| Crystal | Case | Theory | Remark | Fermi contact term for ¹¹⁵In [MHz] | Weakest principal hyperfine coupling to the indium-115 nucleus [MHz] | ¹¹⁵In hyperfine interaction along the principal axis of second-strongest coupling [MHz] | Principal hyperfine parameter A<sub>ii</sub> of ¹¹⁵In (largest in magnitude) [MHz] |
|---|---|---|---|---|---|---|---|
| InGaZnO<sub>4</sub> in a low-density amorphous state at 5.53 g/cm³ | In atom (neighbours O at 2.12, 2.15 and 2.17 Å; H at 1.78 Å; nearest metal Ga at 3.34 Å; 1.78 Å from the defect) at an O vacancy holding one H (charge 0; as H on metal; the missing O was bonded to 4 In; nearest metals In at 2.1 Å, In at 2.2 Å, In at 2.6 Å, In at 2.7 Å and Ga at 3.6 Å) | HSE06 on r²SCAN geometries | not checked against measurements; a learned potential made the glass; this method's Ga and In couplings were 30 to 70% too small in two measured radicals; the isotropic part lacks core polarization; this form is never the stable one in HSE06 | 642 | 573 | 574 | 779 |
| amorphous multicomponent oxide with In, Ga and Zn cations in a mole ratio of 1:1:2 | In atom (neighbours O at 2.07, 2.14, 2.18, 2.22, 2.31 and 2.32 Å; nearest metal Zn at 2.99 Å; 4.77 Å from the defect) at an O vacancy holding one H (charge 0; as H on metal; the missing O was bonded to 2 In and 2 Zn; nearest metals In at 1.9 Å, Zn at 2.0 Å, Zn at 2.2 Å, In at 2.7 Å and Zn at 3.5 Å) | r2SCAN meta-GGA | not checked against measurements; a learned potential made the glass; this method's Ga and In couplings were 30 to 70% too small in two measured radicals; the isotropic part lacks core polarization; this form is never the stable one in HSE06 | 60.4 | 59.8 | 60.0 | 61.4 |